melt-quenched amorphous InGaZnO₄ (quench rate 3 K/ps), O atom (bonded to 1 In, 1 Ga and 1 Zn; 3.66 Å from the defect) at an O vacancy holding one H (charge +1; as H on metal; the missing O was bonded to 2 In, 1 Ga and 1 Zn; nearest metals Ga at 1.6 Å, Zn at 2.0 Å, In at 2.2 Å, In at 2.6 Å and Zn at 3.3 Å)
functional: HSE06 on r2SCAN geometries
remark: such values missed their lab check; a learned potential made the glass; the sign means little, as η is near 1
quadrupole coupling C_Q of ¹⁷O: 3.70 MHz